Calculations on La₆N₅S (C2/m) with DFT (r2SCAN) yield a perceptual lightness L* of 54, a CIELAB a* of -1, a CIE b* of 0.00 and a chroma in the CIE L*a*b* colour space of 1.

Calculations on the Ca-In-Sn compound Ca₂InSn₂ (P4/mbm) with DFT (r2SCAN) yield a perceptual lightness L* of 77, a CIELAB a* of -1, a CIE b* of 0.00 and a chroma in the CIE L*a*b* colour space of 1.

Calculations on Y5Ni6 (Cmmm) with DFT (r2SCAN) yield a perceptual lightness L* of 81, a CIELAB a* of 0.00, a CIE b* of 3 and a chroma in the CIE L*a*b* colour space of 3.

Calculations on the La-Al compound La₂Al₃ (Fdd2) with DFT (r2SCAN) yield a perceptual lightness L* of 82, a CIELAB a* of -1, a CIE b* of 2 and a chroma in the CIE L*a*b* colour space of 3.

With r²SCAN+rVV10, we obtain for strontium lanthanum copper antimonide (SrLaCu₂Sb₂) (P-3m1) a perceptual lightness L* of 74, a CIELAB a* of -6, a CIE b* of 7 and a chroma in the CIE L*a*b* colour space of 9.

Calculations on Sr2MgGa4Ge3 (P-4m2) with DFT (r2SCAN) yield a perceptual lightness L* of 82, a CIELAB a* of -2, a CIE b* of 2 and a chroma in the CIE L*a*b* colour space of 3.

Calculations on BaIn5 (P6/mmm) with DFT (r2SCAN) yield a perceptual lightness L* of 89, a CIELAB a* of -1, a CIE b* of 1 and a chroma in the CIE L*a*b* colour space of 1.

With DFT (r2SCAN), we obtain for the Y-Pd-Ag compound Y₂Pd₁₅Ag₂ (R-3m) a perceptual lightness L* of 80, a CIELAB a* of 2, a CIE b* of 2 and a chroma in the CIE L*a*b* colour space of 3.

With DFT (r2SCAN), we obtain for Ir₂BaBP (I4mm) a perceptual lightness L* of 67, a CIELAB a* of 4, a CIE b* of 3 and a chroma in the CIE L*a*b* colour space of 5.

With DFT (r2SCAN), we obtain for the Cu-Ag-Zn compound Cu₂AgZn₂ (P4/mbm) a perceptual lightness L* of 85, a CIELAB a* of 5, a CIE b* of 5 and a chroma in the CIE L*a*b* colour space of 7.

Calculations on magnesium chromium hydride (Mg₂CrH₆) (Fm-3m) with DFT (r2SCAN) yield a perceptual lightness L* of 33, a CIELAB a* of -4, a CIE b* of -22 and a chroma in the CIE L*a*b* colour space of 22.

Calculations on nickel rhodium boride (NiRhB) (F-43m) with DFT (r2SCAN) yield a perceptual lightness L* of 80, a CIELAB a* of 3, a CIE b* of 9 and a chroma in the CIE L*a*b* colour space of 9.

With DFT (r2SCAN), we obtain for Y8BSe3S4 (R-3m) a perceptual lightness L* of 64, a CIELAB a* of 5, a CIE b* of 26 and a chroma in the CIE L*a*b* colour space of 27.

Calculations on Ba4ScNb3O12 (Im-3m) with DFT (r2SCAN) yield a perceptual lightness L* of 31, a CIELAB a* of -7, a CIE b* of -14 and a chroma in the CIE L*a*b* colour space of 16.

With DFT (r2SCAN), we obtain for the Ta-Nb-Cr compound Ta₂NbCr (P4/mmm) a perceptual lightness L* of 78, a CIELAB a* of 1, a CIE b* of 0.00 and a chroma in the CIE L*a*b* colour space of 2.

Calculations on the La-Pd-Al compound LaPdAl₂ (Cmcm) with DFT (r2SCAN) yield a perceptual lightness L* of 80, a CIELAB a* of 0.00, a CIE b* of 5 and a chroma in the CIE L*a*b* colour space of 5.